{"compound": "Co4PtAl5", "space_group": "P4/mmm", "method": "SevenNet-l3i5 (machine-learned potential)", "average volume per atom [Å³ per atom]": 12.2}
{"compound": "C4H10O", "space_group": "P1", "system": "under 1.5 GPa", "method": "optB88-vdW", "calculated E_gap [eV]": 6.13}
{"compound": "CdSn2S3", "space_group": "I4/mmm", "system": "I4mm-ordered", "method": "rev-vdW-DF2", "average volume per atom [Å³ per atom]": 23.4}
{"compound": "TaRhAuZn", "space_group": "I-4m2", "method": "PBEsol+DMFT", "maximum long-time d-shell magnetic moment in the paramagnetic phase [Bohr magnetons]": 0.089, "largest instantaneous d-shell moment m_inst [Bohr magnetons]": 1.187, "quasiparticle mass enhancement factor m*/mb": 1.037}
{"compound": "Ti4W5", "space_group": "P-3m1", "system": "(10-10) in-plane biaxial strain of +1%", "method": "HSE03", "average volume per atom [Å³ per atom]": 16.2}
{"compound": "LiAlHf2O6", "space_group": "Pmm2", "method": "DFT (r2SCAN)", "average volume per atom [Å³ per atom]": 12.5}
{"compound": "Hf2SnSSe5", "space_group": "P3m1", "system": "(0001) in-plane biaxial strain of +1%", "method": "rev-vdW-DF2", "electron effective mass [m0]": 0.44}
{"compound": "zirconium dialuminide", "space_group": "P6222", "method": "DFT-PBEsol", "calculated E_gap [eV]": 0.00, "measured": "ZrAl2 (P63/mmc): band gap 0 eV (a metal, no gap)"}